Within ωB97M-V/C-PCM//B3LYP-D4, aqueous-phase Si-C bond scission by acidic hydrolysis (H3O⁺) in the Si(OH)3-CH2SiH3 cluster model of SiC or SiCO (direct mechanism with no adduct intermediate, 6 additional explicit waters, etchant concentration 1 mol/L) (remark: this method missed its lab check; probably too high, as the hydronium must stay beside the bond) is found to have an overall free-energy barrier ΔG‡ (25 °C, largest climb from the reactants or any earlier minimum) of 155.8 kJ mol⁻¹ and a per-bond log10 TST rate (rate in s⁻¹) for 1 M etchant at T = 25 °C of -14.5.
Within rev-vdW-DF2, CH3 adsorbed on Co/Si-terminated CoSi2(110) (supercell area of 1.21 nm²) (remark: a forced packing, past saturation) is found to have a Φ(θ = 13.2 nm⁻²) of 3.93 eV and an average Bader charge per adsorbate at a coverage of 13.2 nm⁻² of -0.56 e.
Within RPBE, tantalum [Im-3m, cubic] (under [211] uniaxial tensile stress) (remark: not checked against measurements) is found to have a critical engineering strain εc at peak tensile stress of 16.2 %.
MoF5* decomposition to MoF4* + F* over Mo/N-terminated β-Mo2N(001) was studied in RPBE//rev-vdW-DF2 (remark: this method puts whole depositions too far uphill), where its surface reaction energy ΔE, each adsorbate in its own cell equals -0.28 eV.
Within r2SCAN+rVV10, Al_1 on clean GaN(10-10) (remark: this method missed its lab check on barriers; the search for paths was incomplete; a saddle lies slightly off the traced path) is found to have a hopping barrier along the easiest diffusion direction of 0.286 eV.
the gas-phase ligand exchange Ru(C2H5)Cp(CO)2 + SiH2Cl2 → RuHCp(CO)2 + SiHCl2CH2CH3 was studied in transition-state theory with Eckart tunneling on ωB97M-V//ωB97X-D3(BJ) (remark: not checked against measurements; part of the path wasn't followed, so the barrier may be higher), where its log₁₀ of the second-order rate constant (cm³ molecule⁻¹ s⁻¹) in the infinite-pressure limit at 100 °C equals -40.1, its log₁₀ of the second-order rate constant (cm³ molecule⁻¹ s⁻¹) in the infinite-pressure limit at 200 °C equals -35.0, its log₁₀ of the second-order rate constant (cm³ molecule⁻¹ s⁻¹) in the infinite-pressure limit at 300 °C equals -31.6 and its log₁₀ of the second-order rate constant (cm³ molecule⁻¹ s⁻¹) in the infinite-pressure limit at 400 °C equals -29.2.
Within HISS + transition-state theory with r2SCAN prefactors, a-InGaZnO4 (cooled at 3 K/ps) with interstitial H (number of atoms: 168, sample index: 4) (remark: a learned potential made the glass; the activation energy is too high, to judge by measurements) is found to have a log10(D [cm²/s]) (q = +1, T = 100 °C) of -18.7, a log10(D [cm²/s]) (q = +1, T = 200 °C) of -15.1, a log10(D [cm²/s]) (q = +1, T = 300 °C) of -12.7 and a log10(D [cm²/s]) (q = +1, T = 400 °C) of -11.0.
filled skutterudite BaRu4Sb12 (relaxed using the r2SCAN functional) was studied in r2SCAN + Boltzmann transport with a constant mean free path (remark: not checked against measurements), where its three-axis average of the transverse orbital MR at a field-mean free path product of 100 T nm equals 3.9 %, its three-axis average of the transverse orbital MR at a field-mean free path product of 1000 T nm equals 75 %, its ordinary (orbital) longitudinal magnetoresistance averaged over three axes at a field–mean-free-path product of 100 T nm equals 1.4 % and its ordinary (orbital) longitudinal magnetoresistance averaged over three axes at a field–mean-free-path product of 1000 T nm equals 16 %.